At the r²SCAN level, the (100) surface of tetragonal spinel LiZnNbO4 (space group P4322) shows an IP of 6.33 eV.